Simulation summary

gas-phase reaction RhF6 + HCl → RhClF5 + HF | ωB97X-D3(BJ) | Rh–F interatomic distance for the bond that reacts in the first reactant: 1.81 Å | Mayer bond order of the first reactant's reacting rhodium–fluorine bond: 0.90 | q(Rh) (Hirshfeld, reactant 1): 1.05 e | separation between the H and Cl atoms of the second reactant's reacting bond: 1.28 Å | Mayer's bond order for the reacting hydrogen-chlorine bond in the second-listed reactant: 0.99